Computed values

Crystal & Case & Method & Remark & Shortest bond length O-Zr [Å] & Longest bond length O-Zr [Å] & Bond length O-Hf (to the adsorbate) [Å] \\
\hline
ZrO2(-111) (monoclinic, clean surface) & surface O atom (bonded to 2 Zr, and to Hf of the adsorbate; level with the adsorbate-free surface's top heavy atom) beside the adsorbed product of the step Hf(NEtMe)4 → Hf(NEtMe)3* + NEtMe*, coverage 0.75 per nm² & r2SCAN+rVV10 & the product may have lower forms & 2.05 & 2.17 & 2.02 \\